Calculated properties

| Compound | Space group | System | Theory | Remark | Result |
|---|---|---|---|---|---|
| MoIrGeSi | P4mm | - | SG4 | - | mean density of states in a window of roughly ±0.2 eV centred on E_F 0.570 states/eV per atom; mean Fermi velocity ⟨v_F⟩ 4.878 10⁵ m/s |
| La2RuRhGe2 | P-4m2 | - | PBEsol | - | mean density of states in a window of roughly ±0.2 eV centred on E_F 0.482 states/eV per atom; polycrystalline shear modulus in the Voigt-Reuss-Hill approximation 39.77 GPa; Young's modulus (Voigt–Reuss–Hill average) 102.3 GPa; c11 167.1 GPa; c12 70.21 GPa; c13 44.51 GPa |
| CaLaAuNi | Amm2 | cell parameters taken from CaLaIrNi | LDA | - | mean density of states in a window of roughly ±0.2 eV centred on E_F 0.709 states/eV per atom; mean Fermi velocity ⟨v_F⟩ 3.581 10⁵ m/s |
| Nb4B2SnSb | P-6m2 | cell parameters taken from Nb4B2SnAs | HSE06 | - | mean density of states in a window of roughly ±0.2 eV centred on E_F 0.230 states/eV per atom |
| Nb3Ta2Mo2 | R-3m | cell parameters taken from Nb3W2Mo2 | optB86b-vdW | - | mean density of states in a window of roughly ±0.2 eV centred on E_F 0.883 states/eV per atom |
| Pd2Ag3 | R-3m | - | r²SCAN | - | mean density of states in a window of roughly ±0.2 eV centred on E_F 0.409 states/eV per atom |
| Ti2Pt | I4/mmm | - | MS2 | - | mean density of states in a window of roughly ±0.2 eV centred on E_F 0.555 states/eV per atom; mean Fermi velocity ⟨v_F⟩ 5.113 10⁵ m/s |
| MgPd5 | Cmmm | biaxially strained by +2.4% in the (001) plane, cell otherwise fixed | HISS | - | mean density of states in a window of roughly ±0.2 eV centred on E_F 0.542 states/eV per atom; strain energy per atom 15.06 meV/atom; avg. in-plane stress (+ = tension) 6.138 GPa |
| LaRuZnB2 | I-4m2 | - | r2SCAN+rVV10 | - | mean density of states in a window of roughly ±0.2 eV centred on E_F 0.621 states/eV per atom |
| BaPt5 | P6/mmm | - | LDA | doubtful | mean density of states in a window of roughly ±0.2 eV centred on E_F 0.703 states/eV per atom |
| Ta2NbRu | P4/mmm | (100)-plane biaxial strain: -0.75% | r²SCAN | - | mean density of states in a window of roughly ±0.2 eV centred on E_F 0.474 states/eV per atom; mean Fermi velocity ⟨v_F⟩ 5.738 10⁵ m/s; strain energy per atom 2.044 meV/atom; avg. in-plane stress (+ = tension) -2.578 GPa |
| Ni4TeS3 | Pm | +1.5% uniaxial deformation along [100], cell otherwise fixed | r2SCAN+rVV10+SOC | - | mean density of states in a window of roughly ±0.2 eV centred on E_F 0.714 states/eV per atom |